DFT results

TiFe2Ni9 (space group P4/mmm); r²SCAN; closest Fe–Ni contact distance 2.48 Å; Ni–Ni nearest-neighbor distance 2.48 Å; closest Ti–Ni contact distance 2.50 Å